DFT results

β-Si3N4(0001) with 6.0 NH2 and 6.0 NH per nm², etch step (*N)SiF3 + H2O(g) + H2O(g) → *NH + H2O(g) + SiF3(OH)(g) (H2O breaking the last Si-N back bond, with a second H2O as the proton's relay; once the site has reacted with 2 HF; the site also has a dative bond), 1.50 nm² cell by ωB97M-V//r2SCAN+rVV10 (remark: not checked against measurements; the reference surface relaxed to a lower form) => coadsorption energy of the two molecules before reaction (negative = bound) -1.08 eV